Calculated properties

Calculations on the band of the Si-O stretch of OH bonded to Si (mixed with the bend of OH bonded to Si; motion of the slab's own bonds; the higher in wavenumber of 2 such; one mode per cell) at the reacting site before the step O-H* + Ir(MeCp)(chd) → O-Ir(chd)* + MeCpH (chd = 1,3-cyclohexadiene) on (101)-oriented alpha-cristobalite SiO2 with 4.9 Q3 Si-OH surface sites per nm² (1.6 nm² cell) with rev-vdW-DF2 yield an average bond length for the stretching mode of 1.644 Å.